Calculated properties

Formula, Space group, System, Theory, Remark, S at carrier concentration 1e+18 cm⁻³ and T = 900 K [μV K⁻¹], S at carrier concentration 1e+19 cm⁻³ and T = 900 K [μV K⁻¹], S at carrier concentration 1e+20 cm⁻³ and T = 900 K [μV K⁻¹], S at carrier concentration 1e+21 cm⁻³ and T = 900 K [μV K⁻¹]
Tl2Hg2PdCl8, C2/m, holes, HSE06+SOC, -, 708, 510, 311, 119
orthorhombic Li2UO4, "Pnma, #62", holes, r²SCAN+SOC, -, 812, 614, 415, 215
Pd5ZnSe, P4/mmm, holes, r²SCAN+SOC, "The undoped crystal's own electrons and holes change the coefficient by 10 μV/K or more up to 10²¹ per cm³ at 300 K, up to 10²¹ at 600 K and up to 10²¹ at 900 K, and the second set's often at heavier doping and lower temperature too. Those values hang on the overlap, and on giving electrons and holes the same relaxation time. r2SCAN can close a real gap. HSE06 gives these bands no gap", 36, 36, 36, 35
triclinic Zn(AsF6)2, "P-1, #2", electrons, r²SCAN+SOC, -, -605, -408, -217, -68
orthorhombic YCuSnSeS2, "Cmcm, #63", holes, r²SCAN+SOC, "The undoped crystal's own electrons and holes change the coefficient by 10 μV/K or more up to 10¹⁸ per cm³ at 900 K, and the second set's often at heavier doping and lower temperature too. Those values hang on the gap, and on giving electrons and holes the same relaxation time. r2SCAN usually makes a gap too narrow. HSE06 gives these bands a gap of 1.69 eV", 622, 545, 349, 154
orthorhombic ZrNiGe, "Pnma, #62", electrons, r²SCAN+SOC, "The undoped crystal's own electrons and holes change the coefficient by 10 μV/K or more up to 10²¹ per cm³ at 300 K, up to 10²¹ at 600 K and up to 10²¹ at 900 K, and the second set's often at heavier doping and lower temperature too. Those values hang on the overlap, and on giving electrons and holes the same relaxation time. HSE06 gives these bands no gap", -57, -57, -60, -80
orthorhombic Ca3InP3, "Pnma, #62", holes, r²SCAN+SOC, -, 637, 441, 251, 102
tetragonal BiOBr, -, electrons, r²SCAN+SOC, -, -578, -381, -195, -66
monoclinic Li3(TeO3)(OH), "P2_1/m, #11", holes, HSE06+SOC, -, 776, 578, 380, 188
orthorhombic Y3AlO6, "Cmc2_1, #36", electrons, HSE06+SOC, -, -661, -464, -279, -136
tetragonal La2HfN2S2, "I4/mmm, #139", electrons, HSE06+SOC, -, -610, -413, -223, -87
rhombohedral Cu3NbTe3Se, "R3m, #160", electrons, HSE06+SOC, -, -732, -535, -338, -150